orthorhombic GaRu2La (Cmcm, no. 63) by PET-MAD-S 1.6 (machine-learned potential) (remark: doubtful: it relaxed to a cell whose proportions differ from the given one's by over 8%) => shear modulus (Hill average) 34.49 GPa, Young's modulus (Hill average) 93.93 GPa, Poisson's ratio (Hill average) 0.362, longitudinal speed of sound in a polycrystal 4.324 km/s, transverse speed of sound in a polycrystal 2.012 km/s, elastic Debye temperature 248.4 K
LaY2Co4Ga2 (C2/m) by WC (remark: doubtful: it includes the strain energy of another functional's geometry) => formation energy -0.30 eV/atom
hexagonal IrSr3 (P6322, no. 182) by GGA-PBEsol => formation energy -0.10 eV/atom
trigonal VBaNaF6 (P312, no. 149), +1% equibiaxial strain in (0001) by sX-LDA => computed band gap 5.19 eV
monoclinic silver carbonate (Ag2CO3) (P21/m, no. 11), under uniaxial strain of -1.5% in the [100] direction by r²SCAN => electron effective mass 0.72 m_e
Pb3ZnS4 (P-43m), on the lattice of Pb3ZnSe4 by r²SCAN => onset of strong absorption (10 per μm) 2.130 eV, reflectance at 589 nm 28.36 %, refractive index at 589 nm 3.213, extinction coefficient at 589 nm 0.437, refractive index at 193 nm 1.247, extinction coefficient at 193 nm 1.433
hexagonal ZnAuAs (P63mc, no. 186) by r²SCAN => lowest optical phonon at the zone centre (negative if imaginary) 32.15 cm⁻¹
monoclinic CoPbF4 (C2/m, no. 12) by HSE => magnetic moment 0.50 μB/atom
rhombohedral TlLiKAs (R3m, no. 160), lattice fixed to that of KLiTlSb by GGA-PBEsol => computed band gap 0.38 eV
LaYSbBi (R3m) by optB88-vdW => density of states within about 0.2 eV of the Fermi level 0.151 states/eV per atom, mean Fermi velocity 6.303 10⁵ m/s
monoclinic MoTiZrO6 (Cm, no. 8) by PET-OMat-S (machine-learned potential) => volume 11.0 Å³/atom
tetragonal Li3Ag5 (P4/mmm, no. 123), at 9 gigapascals by WC => density of states within about 0.2 eV of the Fermi level 0.316 states/eV per atom
Ba2ZnMoO6 (Fm-3m) by WC => computed smallest direct gap 2.397 eV
La2RhCuB2N2 (P-4m2) by HSE => density of states within about 0.2 eV of the Fermi level 0.318 states/eV per atom, shear modulus (Hill average) 66.82 GPa, Young's modulus (Hill average) 174.9 GPa, elastic constant C11 214.2 GPa, elastic constant C12 136.7 GPa, elastic constant C13 108.8 GPa
Nb2SSeTe2 (P3m1), P3m1 order with 10% unlike pairs by optPBE-vdW (remark: doubtful: it includes the strain energy of another functional's geometry) => formation energy -0.71 eV/atom
monoclinic YLaK2O4 (P2/m, no. 10) by DFT-LDA => onset of strong absorption (10 per μm) 4.213 eV, reflectance at 589 nm 11.89 %, refractive index at 589 nm 2.053, extinction coefficient at 589 nm 0.000, refractive index at 193 nm 2.097, extinction coefficient at 193 nm 1.022
tetragonal Cu2NiSc2 (I4/mmm, no. 139) by MACE-MPA-0 (machine-learned potential) => bulk modulus 100 GPa
triclinic C10H18Br2N4S2Sn (P-1, no. 2) by HSE06+BSE => binding energy of the lowest direct exciton 1.110 eV, energy of the lowest bright exciton 3.454 eV, refractive index at 589 nm with excitons 2.065
orthorhombic ordered Ga0.5Al0.5Sb0.5As0.5 (Pmm2, no. 25) by r²SCAN => onset of strong absorption (10 per μm) 1.984 eV, reflectance at 589 nm 37.26 %, refractive index at 589 nm 4.030, extinction coefficient at 589 nm 0.627, refractive index at 193 nm 1.058, extinction coefficient at 193 nm 2.530
monoclinic Al2InAs3 (Cc, no. 9) by AM05 => volume 24.6 Å³/atom
tetragonal ZnLu3N (P4/mmm, no. 123) by r²SCAN => formation energy -0.86 eV/atom
RbHgTlCl6 (P312) by PET-OMAD-S (machine-learned potential) => formation energy -1.00 eV/atom
cubic Al6Zr (Fm-3m, no. 225) by HSE (remark: doubtful) => density of states within about 0.2 eV of the Fermi level 0.333 states/eV per atom
hexagonal W4GeC2As (P-6m2, no. 187) by MACE-MPA-0 (machine-learned potential) => lowest optical phonon at the zone centre (negative if imaginary) 46.54 cm⁻¹
rhombohedral Fe9Hf2Sc (R-3m, no. 166), under uniaxial strain of -3% in the [0001] direction by vdW-DF2 => density of states within about 0.4 eV of the Fermi level 1.164 states/eV per atom, spin polarisation near the Fermi level -11.57 %, largest spin moment on one atom 1.634 μB
MgScAlHfO6 (R3), on the lattice of MgAlGaHfO6 by BLYP => electron effective mass 1.89 m_e
orthorhombic Ni4Co2Fe3Mn (Pmm2, no. 25) by SCAN+rVV10 => computed band gap 0.00 eV
monoclinic Ni3Pd2PtMnFe (Pm, no. 6), at 6 gigapascals by HSE (remark: doubtful: the cell isn't fully relaxed) => density of states within about 0.2 eV of the Fermi level 0.361 states/eV per atom, spin polarisation near the Fermi level -34.21 %, largest spin moment on one atom 4.192 μB
orthorhombic Ga5Ir2Ba (Immm, no. 71) by r²SCAN => density 8.770 g/cm³, mean distance to the nearest neighbour 2.575 Å, lattice constant a 4.231 Å, lattice constant b 7.162 Å, lattice constant c 10.88 Å, mean distance from the Ir site to its 7 nearest neighbours 2.517 Å
Ti2CoZn (P4/mmm) by GGA-PBEsol => density of states within about 0.2 eV of the Fermi level 0.915 states/eV per atom, mean Fermi velocity 2.587 10⁵ m/s
cubic RuScBa2O6 (Fm-3m, no. 225) by HSE (remark: not the ground state) => computed band gap 1.90 eV
tetragonal FeMn3Y2Si4 (P-4m2, no. 115), sheared by +1.5% between the [001] and [110] axes by GGA-PBEsol => density of states within about 0.2 eV of the Fermi level 0.496 states/eV per atom, spin polarisation near the Fermi level -12.20 %, largest spin moment on one atom 1.976 μB, energy relative to the unstrained cell 0.991 meV/atom, shear stress 1.432 GPa